The (110) surface plane of tetragonal FeRhPd in #129 (5.7 Å film) was studied in HSE06, where its computed band gap equals 0.0 eV.
Within HSE06, a (11-20)-oriented slab of Ta3TiC4 (about 8 Å thick ({110} on the underlying cubic axes)) is found to have a computed band gap of 0.0 eV.
Within HSE06, monoclinic CuNiO2 in #12 is found to have a computed band gap of 0.0 eV. Measurements on CuNiO2 (phase not stated) find a band gap of 2.4 eV (sol-gel film on p-Si).
triclinic Cs4Se2TeS3 in #1 was studied in r2SCAN, where its computed band gap equals 1.1 eV.
A two-dimensional (2D) nanosheet of monoclinic NbS2Br2 in #12 (2 layers) was studied in HSE06+D3, where its computed band gap equals 2.6 eV.
A sheet of HfSeH2 in R-3m (3 layers) was studied in HSE12s+SOC, where its computed band gap equals 1.4 eV.
Within HSE12, the (101) surface plane of tetragonal Rh2Pt in #139 (10.5 Å film) is found to have a computed band gap of 0.0 eV.
Within HSE06, the (110) surface plane of tetragonal Ti2Fe in #139 (10.4 Å film) is found to have a computed band gap of 0.0 eV.
Within PBEsol, the (100) surface plane of monoclinic Pt2Ni2Cu5Al in #5 (8.4 Å film) is found to have a computed band gap of 0.0 eV.
Within HSE06, the (110) surface plane of tetragonal Sc4RuAg3 in #123 (9.2 Å film) is found to have a computed band gap of 0.0 eV.
The (001) surface plane of orthorhombic vanadium(III) oxyfluoride (VOF) in #62 (10.3 Å film) was studied in HISS, where its computed band gap equals 2.8 eV.
L10 FeNi was studied in HSE06, where its computed band gap equals 0.0 eV.
The (100) surface plane of tetragonal CaAl2Se4 in #97 (14.9 Å film) was studied in HSE06, where its computed band gap equals 3.7 eV.
Within TM, tetragonal NbAl in #129 is found to have a computed band gap of 0.0 eV.
Within HSE06, Ba2SrTaO6 in C2/m is found to have a computed band gap of 0.0 eV.
orthorhombic FeCoNi3 in #63 was studied in HISS, where its computed band gap equals 0.0 eV.